Q: What does rev-vdW-DF2 give for SiCl2 adsorbed on Co/Si-terminated CoSi2(110)?
A: The nearest-neighbour Si_ads–Co_surf distance is 2.20 Å, the d_min(Si_ads-Si_surf) is 2.42 Å and the longest Cl–Si bond in the adsorbed species is 2.09 Å.

Task: estimate the rev-vdW-DF2 result for SiH₃SiH₂SiH₂(ads) on CoSi(100) with Co/Si termination (remark: an adsorbate has partly split; some starts fell apart, so it may be short-lived).
Answer: nearest-neighbour Si_ads–Co_surf distance 2.25 Å, d_min(Si_ads-Si_surf) 2.42 Å, nearest-neighbour H_ads–Co_surf distance 1.52 Å, longest Si–H bond in the adsorbed species 1.90 Å and largest Si-Si bond length inside the adsorbate 2.72 Å